crystal & space group & theory & remark & result \\
\hline
monoclinic AlInO3 & C2/m & r2SCAN meta-GGA & doubtful & direction-averaged hole mass m_h (harmonic mean) 3.123 mₑ \\
In2GaAlO6 & R3 & PBEsol+D3(BJ) & doubtful & direction-averaged hole mass m_h (harmonic mean) 1.590 mₑ \\
monoclinic Al4As5In2P & Pm & r2SCAN meta-GGA & - & direction-averaged hole mass m_h (harmonic mean) 0.249 mₑ; E_mix (ref. In6PAs5 and Al6PAs5, both Pm) 14.35 meV per atom \\
ZrWN2O2 & C2/m & DFT (PBEsol) & doubtful: the differences between the cells may be largely numerical noise or rounding & direction-averaged hole mass m_h (harmonic mean) 1.771 mₑ \\